| Formula | Symmetry | Case | Theory | Remark | Result |
|---|---|---|---|---|---|
| Sn4SSe2Te | Pm | sheet, 2 layers | HSE06@PBE | - | EA 3.51 eV |
| CsCl-type RhIn | - | (110) slab, 6.8 Å film | WC | doubtful: it includes the strain energy of another functional's geometry | surface formation energy 1.29 J m⁻² |
| MgSiO3 (magnesium metasilicate) | - | thin film exposing the (001) face, about 7 Å thick, with S for the outermost O | vdW-DF-C09 | - | ionization potential 5.97 eV |
| rhombohedral ordered Al0.5In1.5O3 | R3, no. 146 | - | LDA | - | Hill shear modulus 81.87 GPa; Hill-averaged Young's modulus 215.1 GPa; highest Gamma-point phonon wavenumber of the calculated cell 646.2 1/cm; enthalpy of mixing ΔH_mix from the R-3c end members In2O3 and Al2O3 39.19 meV atom⁻¹; ν_H 0.313; speed of sound (longitudinal, polycrystalline) 6.612 km s⁻¹ |
| rhombohedral Hf4C3N | R-3m, no. 166 | under -0.5% of biaxial strain in the (0001) plane ({111} on the underlying cubic axes) | PBE | - | unit-cell edge length a 3.256 angstrom; c-axis lattice parameter 32.14 angstrom |
| Sc2In2AlGaN6 | Pm | - | PBEsol | - | orientationally averaged effective hole mass (harmonic average) 0.647 m₀ |
| hcp Fe | P63/mmc | (10-10) surface, 8.5 Å film | PBE | doubtful | average nearest-neighbor distance 2.370 angstrom; slab thickness d between the centres of the outermost atoms 6.870 angstrom; minimum interatomic distance 2.354 angstrom |
| orthorhombic ordered MoS1.5Se0.5 | Pmn21, no. 31 | isolated sheet, 2 layers | LDA | doubtful | ionization potential 5.90 eV |